When Au on Ir's site in amorphous Ir45Ta55 (mean over sites) is calculated with r2SCAN meta-GGA (remark: not checked against measurements; a learned potential made the glass; only 2 sites gave a value; sites were chosen for an easy hop of the host's atom), the binding energy to a neighbouring Ir vacancy (positive if they attract) is 0.14 eV and the barrier to hop into a neighbouring Ir vacancy is 0.80 eV.